DFT results

compound & symmetry & method & remark & energy relative to the composition-weighted average of Ag$_{2}$BiO$_{3}$ and Cu$_{2}$BiO$_{3}$ in their Pc forms [meV/atom] \\
\hline
BiAgCuO$_{3}$ & Pc & PBEsol & doubtful: the cell and its end members may not have kept one structure & 21.38 \\
Bi$_{2}$AgCu$_{3}$O$_{6}$ & P2$_{1}$/c & r2SCAN & doubtful: the cell and its end members may not have kept one structure & -5.997 \\